* low-density a-InGaZnO4 (ρ = 4.75 g/cm³), In atom (bonded to 5 O; 2.51 Å from the defect) at interstitial H (charge -1; as a hydroxyl; nearest metals Ga at 2.4 Å, In at 2.5 Å, Zn at 2.7 Å, In at 2.9 Å and In at 3.0 Å): LAK on r2SCAN geometries (remark: such values missed their lab check, which had only other elements; a learned potential made the glass; metals trap two of the electrons, and in HSE06 such forms are almost never as stable as charge +1) nuclear quadrupole interaction constant C_Q(¹¹⁵In) -169 MHz
* amorphous In-Zn-O with In:Zn = 1:1, In atom (bonded to 5 O; to 6 O without the defect; 2.53 Å from the defect) at an O vacancy holding one H (charge +1; as H on metal; the missing O was bonded to 4 In; nearest metals In at 2.1 Å, In at 2.1 Å, In at 2.4 Å, In at 2.5 Å and In at 3.6 Å): LAK on r2SCAN geometries (remark: such values missed their lab check, which had only other elements; a learned potential made the glass) nuclear quadrupole interaction constant C_Q(¹¹⁵In) -236 MHz
* amorphous In-Ga-Zn-O (In:Ga:Zn = 3:1:2), In atom (bonded to 6 O at 2.09 to 2.38 Å), defect-free, melt-quenched sample 6: r2SCAN meta-GGA (remark: such values missed their lab check, which had only other elements; a learned potential made the glass) nuclear quadrupole interaction constant C_Q(¹¹⁵In) -275 MHz, asymmetry parameter η of the electric field gradient tensor 0.38
* amorphous In-Ga-Zn oxide (In:Ga:Zn = 4:1:1), In atom (bonded to 6 O at 2.07 to 2.55 Å), defect-free, quenched sample 4: LAK on r2SCAN geometries (remark: such values missed their lab check, which had only other elements; a learned potential made the glass) nuclear quadrupole interaction constant C_Q(¹¹⁵In) -183 MHz
* amorphous In-Ga-Zn-O (In:Ga:Zn = 5:1:6), In atom (bonded to 5 O; to 6 O without the defect; 3.27 Å from the defect) at an O vacancy holding two H (charge +2; as one H on metal and a hydroxyl; the missing O was bonded to 2 In and 1 Ga; nearest metals Ga at 1.7 Å, In at 2.1 Å, Zn at 3.2 Å, In at 3.3 Å and Zn at 3.4 Å): r2SCAN meta-GGA (remark: such values missed their lab check, which had only other elements; a learned potential made the glass) nuclear quadrupole interaction constant C_Q(¹¹⁵In) -341 MHz, asymmetry parameter η of the electric field gradient tensor 0.49
* amorphous In-Ga-Zn-O (In:Ga:Zn = 4:2:3), In atom (bonded to 6 O; 2.71 Å from the defect) at interstitial H (charge +1; as a hydroxyl; nearest metals Zn at 2.4 Å, Zn at 2.5 Å, Ga at 2.6 Å, In at 2.7 Å and In at 2.8 Å): r2SCAN meta-GGA (remark: such values missed their lab check, which had only other elements; a learned potential made the glass) nuclear quadrupole interaction constant C_Q(¹¹⁵In) 240 MHz, asymmetry parameter η of the electric field gradient tensor 0.71
* amorphous In-Ga-Zn-O (In:Ga:Zn = 2:2:1), In atom (bonded to 6 O at 2.07 to 2.39 Å), defect-free, melt-quenched sample 1: r2SCAN with semicore states (remark: such values missed their lab check, which had only other elements; a learned potential made the glass; the sign means little, as η is near 1) nuclear quadrupole interaction constant C_Q(¹¹⁵In) -293 MHz
* amorphous In-Zn-O with In:Zn = 1:5, In atom (neighbours O at 2.08, 2.10, 2.14, 2.16 and 2.25 Å; nearest metal In at 3.16 Å; 2.79 Å from the defect) at interstitial H (charge +1; as a hydroxyl; nearest metals Zn at 2.4 Å, In at 2.8 Å, Zn at 2.8 Å, Zn at 2.8 Å and In at 2.9 Å): HSE06 on r2SCAN geometries (remark: such values missed their lab check, which had only other elements; a learned potential made the glass; includes a lasting rearrangement of the glass) nuclear quadrupole interaction constant C_Q(¹¹⁵In) -236 MHz, asymmetry parameter η of the electric field gradient tensor 0.30
* amorphous In-Zn oxide (In:Zn = 5:1), In atom (bonded to 6 O; 3.09 Å from the defect) at interstitial H (charge +1; as a hydroxyl; nearest metals In at 2.5 Å, In at 2.7 Å, In at 2.8 Å, In at 2.8 Å and In at 2.9 Å): HSE06 on r2SCAN geometries (remark: such values missed their lab check, which had only other elements; a learned potential made the glass) nuclear quadrupole interaction constant C_Q(¹¹⁵In) -188 MHz
* non-crystalline In2O3, In atom (bonded to 5 O at 2.03 to 2.40 Å), defect-free, melt-quenched sample 4: HSE06 on r2SCAN geometries (remark: such values missed their lab check, which had only other elements; a learned potential made the glass; the sign means little, as η is near 1) nuclear quadrupole interaction constant C_Q(¹¹⁵In) -328 MHz
* amorphous In-Ga-Zn-O (In:Ga:Zn = 2:1:1), In atom (bonded to 6 O at 2.06 to 2.21 Å), defect-free, melt-quenched sample 4: r2SCAN meta-GGA (remark: such values missed their lab check, which had only other elements; a learned potential made the glass) nuclear quadrupole interaction constant C_Q(¹¹⁵In) -153 MHz, asymmetry parameter η of the electric field gradient tensor 0.48
* amorphous In-Ga-O with In:Ga = 1:1, In atom (bonded to 5 O; to 6 O without the defect; 2.74 Å from the defect) at interstitial H (charge -1; as a hydroxyl; nearest metals Ga at 2.4 Å, In at 2.6 Å, In at 2.7 Å, Ga at 2.8 Å and Ga at 2.9 Å): HSE06 on r2SCAN geometries (remark: such values missed their lab check, which had only other elements; a learned potential made the glass; the structure isn't a minimum in HSE06; metals trap two of the electrons, and in HSE06 such forms are almost never as stable as charge +1; includes a lasting rearrangement of the glass) nuclear quadrupole interaction constant C_Q(¹¹⁵In) -319 MHz
* amorphous In-Ga-O with In:Ga = 3:1, In atom (bonded to 6 O at 2.07 to 2.49 Å), defect-free, melt-quenched sample 2: r2SCAN meta-GGA (remark: such values missed their lab check, which had only other elements; a learned potential made the glass) nuclear quadrupole interaction constant C_Q(¹¹⁵In) -288 MHz, asymmetry parameter η of the electric field gradient tensor 0.79